DFT results

Within DD-r²SCANH with spin-orbit coupling, Y4GeSi3O14 (Pm) is found to have a DD-r²SCANH direct–fundamental gap difference Eg,dir − Eg of 0.07 eV.
Ag2CdSiTeS3 (Cm) was studied in DD-r²SCANH with spin-orbit coupling, where its DD-r²SCANH direct–fundamental gap difference Eg,dir − Eg equals 0.20 eV.
Within DD-r²SCANH with spin-orbit coupling, Cs2Ag2Cu2TaVTe8 (P1) is found to have a DD-r²SCANH direct–fundamental gap difference Eg,dir − Eg of 0.12 eV.
Within DD-r²SCANH with spin-orbit coupling, ZnAl2SnN4 (I-42m) is found to have a DD-r²SCANH direct–fundamental gap difference Eg,dir − Eg of 0.00 eV.
BaPtH3 (C2/c) was studied in DD-r²SCANH with spin-orbit coupling, where its DD-r²SCANH direct–fundamental gap difference Eg,dir − Eg equals 0.50 eV.
K2LiTaSe2S2 (Fmm2) was studied in DD-r²SCANH with spin-orbit coupling, where its DD-r²SCANH direct–fundamental gap difference Eg,dir − Eg equals 0.00 eV.
PbSi2O6 (P42/mnm) was studied in DD-r²SCANH with spin-orbit coupling, where its DD-r²SCANH direct–fundamental gap difference Eg,dir − Eg equals 0.00 eV.
Within DD-r²SCANH with spin-orbit coupling, gallium(II) oxide (Pnnm) is found to have a DD-r²SCANH direct–fundamental gap difference Eg,dir − Eg of 0.01 eV.